Simulation summary

crystal & space group & system & method & remark & result \\
\hline
amorphous In-Ga-Zn oxide (In:Ga:Zn = 1:3:6) & - & Ga atom (neighbours O at 1.78, 1.81, 1.87 and 1.92 Å; nearest metal Zn at 2.84 Å), defect-free, quenched sample 2 & HSE06 ΔSCF on r2SCAN geometries & not checked against measurements; a learned potential made the glass & core-level Ga 2p binding-energy shift (relative to its element's mean in the defect-free film) 0.36 eV \\
amorphous InGaZnO4 (a-InGaZnO4) & - & metal with a share of the trapped electrons at an O vacancy holding one H (charge -1; with two electrons trapped on metals) & r2SCAN ΔSCF & not checked against measurements; a learned potential made the glass; without the cell's charged background, about 0.2 eV higher per unit of positive charge; some sites may ionize in a larger cell; some sites aren't minima in HSE06; some sites include a lasting rearrangement of the glass; most sites are probably less stable than at charge +1 & core-level Ga 2p binding-energy shift (relative to its element's mean in the defect-free film, mean over 25 sites where that is Ga) -0.53 eV; core-level Ga 2p binding-energy shift (relative to its element's mean in the defect-free film, lowest of 25 sites where that is Ga) -1.06 eV; core-level Ga 2p binding-energy shift (relative to its element's mean in the defect-free film, highest of 25 sites where that is Ga) -0.01 eV; core-level In 3d binding-energy shift (relative to its element's mean in the defect-free film, mean over 36 sites where that is In) -0.40 eV; core-level In 3d binding-energy shift (relative to its element's mean in the defect-free film, lowest of 36 sites where that is In) -1.02 eV; core-level In 3d binding-energy shift (relative to its element's mean in the defect-free film, highest of 36 sites where that is In) 0.39 eV \\
hexagonal GaN & - & Sn_Ga–N_i, charge 0, atom: Ga with 5 N at 1.94 to 2.00 Å, 2.0 Å from the defect & PBEsol ΔSCF on r2SCAN geometries & such values missed their lab check, which had only other elements & core-level Ga 2p binding-energy shift (relative to the perfect crystal) -0.33 eV \\
diamond cubic Si & - & Ga_Si–Te_Si, charge +1, atom: Ga with 3 Si at 2.36 Å and 1 Te at 2.72 Å, part of the defect & PBEsol ΔSCF on r2SCAN geometries & such values missed their lab check, which had only other elements; one k-point can split like atoms by about 0.3 eV & core-level Ga 2p binding-energy shift (relative to Ga on Si's site at charge -1) 1.14 eV \\
amorphous In-Ga-O with In:Ga = 1:1 & - & Ga atom (neighbours O at 1.82, 1.86 and 1.96 Å; H at 1.61 Å; nearest metal Ga at 2.86 Å; 1.61 Å from the defect) at interstitial H (charge -1; as H on metal; nearest metals Ga at 1.6 Å, Ga at 2.0 Å, Ga at 2.8 Å, In at 3.2 Å and In at 3.2 Å) & LAK ΔSCF on r2SCAN geometries & not checked against measurements; a learned potential made the glass; usually not the lowest form at this charge; without the cell's charged background, about 0.2 eV higher per unit of positive charge & core-level Ga 2p binding-energy shift (relative to its element's mean in the defect-free film) -0.23 eV \\
amorphous mixed oxide of indium, gallium and zinc in the atomic proportions 2:1:2 & - & Ga atom (neighbours O at 1.81, 1.83 and 1.86 Å; H at 1.66 Å; nearest metal Zn at 3.02 Å; 1.63 Å from the defect) at an O vacancy holding one H (charge +1; as H on metal; the missing O was bonded to 1 In, 1 Ga and 1 Zn; nearest metals Ga at 1.6 Å, Zn at 2.0 Å, In at 2.4 Å, Zn at 3.5 Å and Zn at 3.7 Å) & r2SCAN ΔSCF & not checked against measurements; a learned potential made the glass; without the cell's charged background, about 0.2 eV higher per unit of positive charge & core-level Ga 2p binding-energy shift (relative to its element's mean in the defect-free film) 0.42 eV \\
amorphous HfO2 on amorphous InGaZn4O7 & - & Ga atom (bonded to 3 O at 1.80 to 1.87 Å and 1 F at 1.91 Å; bonded to the added F; 0.4 Å into the amorphous InGaZn4O7 from the interface) at an O vacancy with added F (charge +1; 0.3 Å into the amorphous InGaZn4O7 from the interface) in a stack & r2SCAN ΔSCF on HSE06 geometries & atoms' shifts narrowly missed their lab check; one small model of the interface & core-level Ga 2p binding-energy shift (relative to the same atom without the defect) 0.65 eV \\
CuAu-I ordered InGaAs2 & P-4m2 & point defect Si_Ga, In and Ga in alternate (001) planes (the real alloy is mostly random), charge +1, atom: Ga with 4 As at 2.47 to 2.53 Å, 4.1 Å from the defect & HSE06 ΔSCF on r2SCAN geometries & such values missed their lab check, which had only other elements; one k-point can split like atoms by about 0.3 eV & core-level Ga 2p binding-energy shift (relative to the perfect crystal) 0.27 eV \\
amorphous Al2O3 film on amorphous In3GaZn2O8 & - & Ga atom (bonded to 4 O at 1.81 to 1.90 Å; 2.5 Å from the defect's centre; 3.3 Å into the amorphous In3GaZn2O8 from the interface) at an O vacancy (charge +2; 2.8 Å into the amorphous In3GaZn2O8 from the interface) in a stack & r2SCAN ΔSCF on HSE06 geometries & atoms' shifts narrowly missed their lab check; one small model of the interface; includes a wider rearrangement of the stack; atoms move off their sites & core-level Ga 2p binding-energy shift (relative to the same atom without the defect) -0.09 eV \\
amorphous Ga2O3 (a-Ga2O3) & - & Ga atom (neighbours O at 1.83, 1.88 and 1.88 Å; H at 1.52 Å; nearest metal Ga at 3.03 Å; 1.52 Å from the defect) at interstitial H (charge -1; as H on metal; nearest metals Ga at 1.5 Å, Ga at 2.9 Å, Ga at 2.9 Å, Ga at 3.0 Å and Ga at 3.0 Å) & LAK ΔSCF on r2SCAN geometries & not checked against measurements; a learned potential made the glass; usually not the lowest form at this charge; includes a lasting rearrangement of the glass; without the cell's charged background, about 0.2 eV higher per unit of positive charge & core-level Ga 2p binding-energy shift (relative to its element's mean in the defect-free film) -0.35 eV \\
SiO2 on polar-face GaN & - & Ga atom (bonded to 3 N at 2.02 to 2.06 Å and 1 Si at 2.62 Å; 1.6 Å from the defect's centre; 0.3 Å into the GaN from the interface at the Ga face (0001) of GaN) at an O vacancy (charge 0; 1.2 Å into the amorphous SiO2 from the interface at the Ga face (0001) of GaN) in a stack & r2SCAN ΔSCF on HSE06 geometries & atoms' shifts narrowly missed their lab check; one small model of the interface & core-level Ga 2p binding-energy shift (relative to the same atom without the defect) -0.18 eV \\
amorphous Ga-Zn-O with Ga:Zn = 1:2 & - & Ga atom (with a share of the trapped electrons; neighbours O at 1.82, 1.96 and 1.97 Å; nearest metal Ga at 2.42 Å; 1.64 Å from the defect) at an O vacancy (charge 0; the missing O was bonded to 2 Ga and 2 Zn; nearest metals Ga at 1.6 Å, Ga at 1.7 Å, Zn at 2.6 Å, Zn at 2.8 Å and Zn at 3.3 Å) & LAK ΔSCF on r2SCAN geometries & not checked against measurements; a learned potential made the glass; includes a lasting rearrangement of the glass & core-level Ga 2p binding-energy shift (relative to its element's mean in the defect-free film) -0.16 eV \\
amorphous mixed oxide of indium, gallium and zinc in the atomic proportions 1:1:2 & - & Ga atom (with a share of the trapped electrons; neighbours O at 1.91, 1.91 and 2.02 Å; nearest metal In at 2.86 Å; 1.4 Å from the defect) at an O vacancy (charge 0; the missing O was bonded to 1 In, 1 Ga and 1 Zn; nearest metals Ga at 1.4 Å, In at 1.8 Å, Zn at 2.4 Å, Zn at 3.2 Å and Zn at 3.3 Å) & LAK ΔSCF on r2SCAN geometries & not checked against measurements; a learned potential made the glass & core-level Ga 2p binding-energy shift (relative to its element's mean in the defect-free film) -0.45 eV \\
amorphous In-Ga-O with In:Ga = 2:1 & - & Ga atom (with a share of the trapped electrons; neighbours O at 1.86, 1.91 and 1.96 Å; nearest metal In at 3.05 Å; 1.78 Å from the defect) at an O vacancy (charge 0; the missing O was bonded to 1 In and 2 Ga; nearest metals In at 1.7 Å, Ga at 1.8 Å, Ga at 2.5 Å, Ga at 3.3 Å and In at 3.4 Å) & HSE06 ΔSCF on r2SCAN geometries & not checked against measurements; a learned potential made the glass; includes a lasting rearrangement of the glass & core-level Ga 2p binding-energy shift (relative to its element's mean in the defect-free film) -0.63 eV \\
amorphous mixed oxide of indium, gallium and zinc in the atomic proportions 2:1:1 & - & Ga atom (with a share of the trapped electrons; neighbours O at 1.85, 1.87 and 1.90 Å; nearest metal In at 2.80 Å; 1.52 Å from the defect) at an O vacancy holding one H (charge -1; as H on metal; the missing O was bonded to 2 In and 1 Ga; nearest metals Ga at 1.5 Å, In at 1.7 Å, In at 2.3 Å, Ga at 3.8 Å and In at 3.9 Å) & r2SCAN ΔSCF & not checked against measurements; a learned potential made the glass; metals trap two of the electrons, and in HSE06 such forms are almost never as stable as charge +1; without the cell's charged background, about 0.2 eV higher per unit of positive charge & core-level Ga 2p binding-energy shift (relative to its element's mean in the defect-free film) -0.29 eV \\
amorphous mixed oxide of indium, gallium and zinc in the atomic proportions 1:3:2 & - & Ga atom (neighbours O at 1.80, 1.82, 1.86 and 2.00 Å; nearest metal Ga at 3.02 Å; 2.46 Å from the defect) at interstitial H (charge +1; as a hydroxyl; nearest metals Ga at 2.5 Å, Ga at 2.6 Å, In at 2.9 Å, In at 3.3 Å and Zn at 3.5 Å) & HSE06 ΔSCF on r2SCAN geometries & not checked against measurements; a learned potential made the glass; without the cell's charged background, about 0.2 eV higher per unit of positive charge & core-level Ga 2p binding-energy shift (relative to its element's mean in the defect-free film) 0.62 eV \\
amorphous In-Ga oxide (In:Ga = 1:5) & - & nearest metal to an H on metal at an O vacancy holding one H (charge +1) & HSE06 ΔSCF on r2SCAN geometries & not checked against measurements; a learned potential made the glass; without the cell's charged background, about 0.2 eV higher per unit of positive charge; some sites include a lasting rearrangement of the glass & core-level Ga 2p binding-energy shift (relative to its element's mean in the defect-free film, mean over 6 sites where that is Ga) 0.15 eV; core-level Ga 2p binding-energy shift (relative to its element's mean in the defect-free film, lowest of 6 sites where that is Ga) -0.33 eV; core-level Ga 2p binding-energy shift (relative to its element's mean in the defect-free film, highest of 6 sites where that is Ga) 0.52 eV; core-level Ga 2p binding-energy shift (relative to its element's mean in the defect-free film, mean over the 3 sites where it's bonded to 3 O and 1 H) 0.08 eV; core-level Ga 2p binding-energy shift (relative to its element's mean in the defect-free film, mean over the 3 sites where it's bonded to 4 O and 1 H) 0.21 eV \\
amorphous Ga-Zn-O with Ga:Zn = 1:5 & - & Ga atom (neighbours O at 1.81, 1.84 and 1.91 Å; H at 1.59 Å; nearest metal Zn at 2.87 Å; 1.59 Å from the defect) at an O vacancy holding two H (charge 0; as two H on metals; the missing O was bonded to 2 Ga and 1 Zn; nearest metals Ga at 1.7 Å, Zn at 1.9 Å, Ga at 2.9 Å, Zn at 3.4 Å and Zn at 3.6 Å) & r2SCAN ΔSCF & not checked against measurements; a learned potential made the glass; includes a lasting rearrangement of the glass & core-level Ga 2p binding-energy shift (relative to its element's mean in the defect-free film) 0.11 eV \\
amorphous mixed oxide of indium, gallium and zinc in the atomic proportions 2:2:1 & - & Ga atom (neighbours O at 1.84, 1.88, 1.93, 2.01 and 2.11 Å; nearest metal Zn at 3.02 Å), pristine structure from quench run 5 & LAK ΔSCF on r2SCAN geometries & not checked against measurements; a learned potential made the glass & core-level Ga 2p binding-energy shift (relative to its element's mean in the defect-free film) -0.36 eV \\
amorphous In-Ga-O with In:Ga = 1:2 & - & Ga atom (neighbours O at 1.87, 1.89 and 1.90 Å; H at 1.55 Å; nearest metal In at 3.02 Å; 1.55 Å from the defect) at interstitial H (charge -1; as H on metal; nearest metals Ga at 1.5 Å, In at 3.0 Å, In at 3.0 Å, Ga at 3.1 Å and Ga at 3.2 Å) & HSE06 ΔSCF on r2SCAN geometries & not checked against measurements; a learned potential made the glass; usually not the lowest form at this charge; without the cell's charged background, about 0.2 eV higher per unit of positive charge & core-level Ga 2p binding-energy shift (relative to its element's mean in the defect-free film) -0.03 eV \\
amorphous Al2O3 film on amorphous InGa3Zn2O8 & - & Ga atom (bonded to 4 O at 1.79 to 2.09 Å and 1 Cl at 2.52 Å; bonded to the added Cl; 0.5 Å into the amorphous InGa3Zn2O8 from the interface) at an O vacancy with added Cl (charge +1; 0.8 Å into the amorphous InGa3Zn2O8 from the interface) in a stack & PBEsol ΔSCF on HSE06 geometries & atoms' shifts narrowly missed their lab check; one small model of the interface & core-level Ga 2p binding-energy shift (relative to the mean line inside the amorphous InGa3Zn2O8 without the defect) 0.86 eV; initial-state part of the Ga 2p shift (relative to the mean line inside the amorphous InGa3Zn2O8 without the defect) 0.88 eV; final-state (screening) part of the Ga 2p shift (relative to the mean line inside the amorphous InGa3Zn2O8 without the defect) -0.02 eV \\
ZB GaAs & - & O_As–Si_As, charge 0, atom: Ga with 1 Si at 2.34 Å and 2 As at 2.41 to 2.42 Å, 2.3 Å from the defect & PBEsol ΔSCF on r2SCAN geometries & such values missed their lab check, which had only other elements; one k-point can split like atoms by about 0.3 eV & core-level Ga 2p binding-energy shift (relative to the perfect crystal) 0.08 eV \\
amorphous mixed oxide of indium, gallium and zinc in the atomic proportions 1:1:4 & - & Ga atom (neighbours O at 1.85, 1.87 and 1.89 Å; H at 1.56 Å; nearest metal In at 2.83 Å; 1.56 Å from the defect) at an O vacancy holding one H (charge -1; as H on metal; the missing O was bonded to 1 Ga and 3 Zn; nearest metals Ga at 1.7 Å, Zn at 2.0 Å, Zn at 2.5 Å, Zn at 2.6 Å and Zn at 3.3 Å) & HSE06 ΔSCF on r2SCAN geometries & not checked against measurements; a learned potential made the glass; it may ionize in a larger cell; metals trap two of the electrons, and in HSE06 such forms are almost never as stable as charge +1; includes a lasting rearrangement of the glass; without the cell's charged background, about 0.2 eV higher per unit of positive charge & core-level Ga 2p binding-energy shift (relative to its element's mean in the defect-free film) 0.24 eV \\
amorphous Al2O3 film on amorphous InGaZnO4 & - & Ga atom (bonded to 4 O at 1.86 to 1.93 Å and 1 F at 1.91 Å; bonded to the added F; 0.8 Å into the amorphous InGaZnO4 from the interface) at an O vacancy with added F (charge +1; 2.3 Å into the amorphous InGaZnO4 from the interface) in a stack & PBEsol ΔSCF on HSE06 geometries & atoms' shifts narrowly missed their lab check; one small model of the interface & core-level Ga 2p binding-energy shift (relative to the mean line inside the amorphous InGaZnO4 without the defect) 0.46 eV; initial-state part of the Ga 2p shift (relative to the mean line inside the amorphous InGaZnO4 without the defect) 0.09 eV; final-state (screening) part of the Ga 2p shift (relative to the mean line inside the amorphous InGaZnO4 without the defect) 0.37 eV \\